Calculated properties

Calculations on CaBiCl2 (R-3m) with r²SCAN+rVV10 yield a V/N of 31 Å3/atom.